Calculated properties

## non-crystalline In-Ga oxide of metal composition In:Ga = 2:1, Ga atom (neighbours O at 1.83, 1.86 and 1.91 Å; H at 1.53 Å; nearest metal In at 3.01 Å; 1.53 Å from the defect) at an O vacancy holding two H (charge 0; as two H on metals; the missing O was bonded to 2 In and 2 Ga; nearest metals In at 1.9 Å, Ga at 2.1 Å, In at 2.1 Å, Ga at 2.9 Å and Ga at 3.4 Å)
LAK ΔSCF on r²SCAN geometries results
remark: not checked against measurements; a learned potential made the glass; includes a lasting rearrangement of the glass
Ga 2p core-level shift (CLS) from the mean Ga binding energy in the pristine film: -0.40 eV

## a-In–Ga–Zn–O with cation ratio In:Ga:Zn = 1:4:1, Ga atom (neighbours O at 1.84, 1.84, 1.85 and 1.86 Å; nearest metal Zn at 3.02 Å; 2.39 Å from the defect) at interstitial H (charge +1; as a hydroxyl; nearest metals Ga at 2.4 Å, Zn at 2.5 Å, Ga at 3.1 Å, Ga at 3.2 Å and Ga at 3.3 Å)
r²SCAN ΔSCF results
remark: not checked against measurements; a learned potential made the glass; includes a lasting rearrangement of the glass; without the cell's charged background, about 0.2 eV higher per unit of positive charge
Ga 2p core-level shift (CLS) from the mean Ga binding energy in the pristine film: 0.51 eV

## non-crystalline Ga-Zn oxide of metal composition Ga:Zn = 2:1, Ga atom (with a share of the trapped electrons; neighbours O at 1.85, 1.94 and 1.99 Å; nearest metal Ga at 2.38 Å; 2.45 Å from the defect) at interstitial H (charge -1; as a hydroxyl; nearest metals Ga at 2.4 Å, Zn at 2.5 Å, Ga at 2.7 Å, Zn at 2.8 Å and Ga at 2.9 Å)
HSE06 ΔSCF on r²SCAN geometries results
remark: not checked against measurements; a learned potential made the glass; metals trap two of the electrons; includes a lasting rearrangement of the glass; without the cell's charged background, about 0.2 eV higher per unit of positive charge
Ga 2p core-level shift (CLS) from the mean Ga binding energy in the pristine film: -0.38 eV

## non-crystalline In-Ga oxide of metal composition In:Ga = 1:5, Ga atom (with a share of the trapped electrons; neighbours O at 1.87, 1.91 and 1.91 Å; nearest metal In at 2.63 Å; 4.28 Å from the defect) at interstitial H (charge -1; as a hydroxyl; nearest metals Ga at 2.4 Å, In at 2.6 Å, Ga at 2.6 Å, Ga at 2.9 Å and In at 3.2 Å)
HSE06 ΔSCF on r²SCAN geometries results
remark: not checked against measurements; a learned potential made the glass; metals trap two of the electrons, and in HSE06 such forms are almost never as stable as charge +1; includes a lasting rearrangement of the glass; without the cell's charged background, about 0.2 eV higher per unit of positive charge
Ga 2p core-level shift (CLS) from the mean Ga binding energy in the pristine film: -0.57 eV

## a-Al2O3/a-InGa3Zn2O8 stack, Ga atom (bonded to 4 O at 1.92 to 2.09 Å and 1 Zn at 2.56 Å; 1.6 Å from the defect's centre; 5.4 Å into the amorphous InGa3Zn2O8 from the interface) at an O vacancy (charge 0; 6.5 Å into the amorphous InGa3Zn2O8 from the interface) in a stack
HSE06 ΔSCF results
remark: atoms' shifts narrowly missed their lab check; one small model of the interface
Ga 2p core-level shift relative to the same atom in the defect-free structure: -0.52 eV

## non-crystalline Ga-Zn oxide of metal composition Ga:Zn = 5:1, Ga atom (with a share of the trapped electrons; neighbours O at 1.87, 1.89 and 1.91 Å; nearest metal Ga at 2.42 Å; 1.61 Å from the defect) at an O vacancy holding one H (charge -1; as H on metal; the missing O was bonded to 2 Ga and 1 Zn; nearest metals Ga at 1.6 Å, Ga at 1.6 Å, Zn at 2.3 Å, Ga at 2.9 Å and Ga at 3.1 Å)
r²SCAN ΔSCF results
remark: not checked against measurements; a learned potential made the glass; metals trap two of the electrons; without the cell's charged background, about 0.2 eV higher per unit of positive charge
Ga 2p core-level shift (CLS) from the mean Ga binding energy in the pristine film: -0.62 eV

## amorphous Ga-Zn oxide (Ga:Zn = 1:1), Ga atom (with a share of the trapped electrons; neighbours O at 1.82, 1.90 and 2.00 Å; nearest metal Zn at 2.39 Å; 1.39 Å from the defect) at an O vacancy (charge 0; the missing O was bonded to 2 Ga and 1 Zn; nearest metals Ga at 1.4 Å, Zn at 1.8 Å, Ga at 2.0 Å, Zn at 3.1 Å and Zn at 3.2 Å)
r²SCAN ΔSCF results
remark: not checked against measurements; a learned potential made the glass
Ga 2p core-level shift (CLS) from the mean Ga binding energy in the pristine film: -0.70 eV

## a-Al2O3/a-InGaZnO4 stack, Ga atom (bonded to 4 O at 1.82 to 1.87 Å; 1.8 Å from the defect's centre; 2.5 Å into the amorphous InGaZnO4 from the interface) at an O vacancy (charge +2; 3.9 Å into the amorphous InGaZnO4 from the interface) in a stack
PBEsol ΔSCF on HSE06 geometries results
remark: atoms' shifts narrowly missed their lab check; one small model of the interface; includes a wider rearrangement of the stack; an unsure alignment
Ga 2p core-level shift relative to the same atom in the defect-free structure: 0.00 eV
initial-state part of the defect-induced Ga 2p BE shift (same atom, with vs. without the defect): 0.02 eV
final-state term of ΔEB(Ga 2p) relative to the same atom in the defect-free model: -0.02 eV